First-principles data

[PET-OMat-S (machine-learned potential)] RuCuAl (I4mm) (remark: without LO-TO splitting): ω_max(Γ) = 295 1/cm
[rev-vdW-DF2] ordered W₀.₅Mo₀.₅Se₀.₂₅Te₁.₇₅ (P3m1): directionally averaged hole effective mass (harmonic mean) = 1.293 m_0
[PBE+U] Na₄CuCoF₈ (I4/mcm): magnetic moment per atom = 0.00 μB per atom
[HSE06@PBE] zincblende aluminum monophosphide (F-43m), (001) biaxial strain, ε∥ = +2%, ε⊥ = 0: calculated Eg^dir = 3.725 eV; vs measured: unstrained AlP (zincblende, F-43m): smallest direct gap 3.62 eV (298 K)
[GW (G0W0 from PBE)] CaCd2As2 (P-3m1): calculated Eg^dir = 0.813 eV
[DFT-r2SCAN] titanium (P6/mmm): DOS near EF (about ±0.2 eV) = 0.793 states/eV per atom
[revPBE] Nb₃CP₂ (P-3m1): DOS near EF (about ±0.2 eV) = 0.522 states/eV per atom
[DFT-PBEsol] Al₃NPAs (Cm): DOS near EF (about ±0.4 eV) = 0.102 states/eV per atom